First-principles data

formula	space group	case	theory	result
NaFeAlH₆	P312	neutral O interstitial, supercell of 72 atoms	mTASK	net spin magnetisation per cell 2.001 Bohr magnetons
Ti₄Nb₃Pt₂(101̄0)	P3̄m1	7.7 Å thick film	r2SCAN meta-GGA	density of electronic states g(E) within roughly 0.2 eV on either side of the Fermi level 0.870 states/eV per atom
CsRb4F5	C2/m	(010) surface, 6.0 Å film	HSE06 hybrid DFT	γ_surf 0.3 J m-2
Zr5Ru4Cu	P4/mmm	(110) surface, 6.8 Å film	DFT (PBEsol)	density of electronic states g(E) within roughly 0.2 eV on either side of the Fermi level 0.819 states/eV per atom